DFT results

L11 PtCu (R-3m) (+1% uniaxial strain along [0001]) was studied in PET-OMat-S (machine-learned potential), where its strain energy equals 0.926 meV atom⁻¹ and its uniaxial tensile stress (negative in compression) equals 2.228 GPa.
zinc-blende BeS (F-43m) (+1.5% uniaxial strain along [001], other dimensions held) was studied in DFT (PBEsol), where its strain energy equals 1.529 meV atom⁻¹ and its uniaxial tensile stress (negative in compression) equals 2.360 GPa.
Within PET-OMAD-S (machine-learned potential), Au2PbPSb (#38) (+2.4% uniaxial strain along [010]) is found to have a strain energy of 2.612 meV atom⁻¹ and a uniaxial tensile stress (negative in compression) of 1.336 GPa.
Ni2Cu5 (C2/m) (+3.6% biaxial strain in the (001) plane, other dimensions held) was studied in CHGNet 0.3.0 (machine-learned potential), where its strain energy equals 26.98 meV atom⁻¹ and its average in-plane stress (σ_xx + σ_yy)/2 (tensile > 0) equals 9.310 GPa.